Computed values

| Formula | Space group | System | Method | Remark | Result | measured |
|---|---|---|---|---|---|---|
| BAs | P6̄m2 | - | rev-vdW-DF2 | doubtful | hole conductivity effective mass (directional harmonic mean) 0.299 m_0 | - |
| Si₂CO₆ | C2 | - | DFT (PBEsol) | - | hole conductivity effective mass (directional harmonic mean) 2.696 m_0; shear modulus (VRH average) 61.78 GPa; polycrystalline Young's modulus (Hill) 147.2 GPa | - |
| SnSi₄C₅ | P3m1 | +3% strain applied along the [112̄0] axis | DFT (PBEsol) | - | hole conductivity effective mass (directional harmonic mean) 0.594 m_0; strain energy 11.66 meV/atom; uniaxial tensile stress (negative in compression) 10.76 GPa | - |
| clinoenstatite (MgSiO3) | P21/c | - | PBE+D3(BJ) | doubtful | hole conductivity effective mass (directional harmonic mean) 6.114 m_0 | - |
| Ag₂CsI₃ | Cmcm | - | DFT (PBEsol) | - | hole conductivity effective mass (directional harmonic mean) 0.781 m_0; shear modulus (VRH average) 5.36 GPa; polycrystalline Young's modulus (Hill) 13.90 GPa; Hill-averaged Poisson ratio 0.296; longitudinal sound speed in the polycrystalline material 1.880 km s⁻¹ | - |
| Al₂BiScO₆ | P4/mmm | using the LuBiAl₂O₆ cell parameters | DFT (PBEsol) | doubtful | hole conductivity effective mass (directional harmonic mean) 1.019 m_0 | - |
| SnZnCs₆S₆ | Cm | - | PBEsol+D3(BJ) | doubtful | hole conductivity effective mass (directional harmonic mean) 5.545 m_0 | - |
| Ag₂Cs₂SiGeO₆ | C2 | - | PBE+D3(BJ) | - | hole conductivity effective mass (directional harmonic mean) 1.214 m_0 | - |
| AgLiNa₆S₄ | C2/m | - | DFT (PBEsol) | doubtful | hole conductivity effective mass (directional harmonic mean) 1.691 m_0 | - |
| GaCuSiO₄ | I2₁2₁2₁ | under 3 GPa | GLLB-SC | doubtful | hole conductivity effective mass (directional harmonic mean) 4.581 m_0 | - |
| SnSi₃C₄ | Amm2 | +1.6% strain applied along the [100] axis | DFT-LDA | - | hole conductivity effective mass (directional harmonic mean) 0.463 m_0 | - |
| tetragonal Ru2Si3 | P-4c2 | +1.5% biaxial strain in the (001) plane, other dimensions held | DFT (PBEsol) | - | hole conductivity effective mass (directional harmonic mean) 0.392 m_0; average in-plane stress (tensile positive) 7.292 GPa | unstrained Ru2Si3 (orthorhombic, Pbcn): hole mass 7.5 m_e (Hall mobility and Seebeck) |
| SnMg₂SiN₄ | I4̄ | (001)-plane biaxial strain: -2% | PBE+D3 | - | hole conductivity effective mass (directional harmonic mean) 1.195 m_0 | - |
| KGe2Br5 | I4/mcm | - | DFT (PBEsol) | - | hole conductivity effective mass (directional harmonic mean) 1.350 m_0; shear modulus (VRH average) 8.31 GPa; polycrystalline Young's modulus (Hill) 20.67 GPa; elastic stiffness constant C11 23.02 GPa; elastic stiffness constant C12 13.21 GPa | - |
| α-V₂O₅ | - | - | DFT-LDA | doubtful: it relaxed to a cell whose proportions differ from the given one's by over 8% | hole conductivity effective mass (directional harmonic mean) 1.774 m_0 | - |
| ReSr₃H₇ | P6₃/mmc | +1.5% strain applied along the [0001] axis | DFT (PBEsol) | - | hole conductivity effective mass (directional harmonic mean) 2.281 m_0; strain energy 0.736 meV/atom; uniaxial tensile stress (negative in compression) 1.347 GPa | - |